First-principles data

DFT-r2SCAN gives BaNiIn<sub>4</sub> [Pmma, #51] an electrons per atom (filled shells, Ba 5p) of 5.9, a band centre from the Fermi level (filled shells, Ba 5p) of -14.14 eV, an electrons per atom (filled shells, Ni 3d) of 8.9, a band centre from the Fermi level (filled shells, Ni 3d) of -1.86 eV, an electrons per atom (filled shells, In 5s) of 1.2 and a band centre from the Fermi level (filled shells, In 5s) of -5.39 eV. r²SCAN+rVV10 predicts that NH4Sn(HPO4)F [Pnma] has an electrons per atom (filled shells, F 2p) of 5.6 and a band centre from the valence band top (filled shells, F 2p) of -3.96 eV.